ordered LiZnAs0.5P0.5 (P-4m2, #115), (2,2) superlattice | GGA-PBEsol | calculated density: 4.314 g/cm3 | mean nearest-neighbour distance: 2.493 Å | cell length a: 4.083 Å | c-axis length: 11.57 Å | average distance from P to its 8 nearest neighbors: 2.479 Å | average distance from As to its 8 nearest neighbors: 2.525 Å
D022-TiGa3 | GGA-PBEsol | calculated density: 7.014 g/cm3 | mean nearest-neighbour distance: 2.648 Å | cell length a: 3.745 Å | c-axis length: 8.677 Å | mean Ti-site bond distance (CN = 12): 2.793 Å [experiment: a = 3.789, c = 8.734 Å (D022)]
Zn2TeS (P-4m2) | GGA-PBEsol | calculated density: 5.162 g/cm3 | mean nearest-neighbour distance: 2.428 Å | average distance from Te to its 4 nearest neighbors: 2.584 Å | average distance from S to its 4 nearest neighbors: 2.376 Å
AgIn (P-3m1) | GGA-PBEsol | calculated density: 9.025 g/cm3 | mean nearest-neighbour distance: 2.873 Å | cell length a: 3.188 Å | c-axis length: 9.311 Å | mean In-site bond distance (CN = 12): 3.127 Å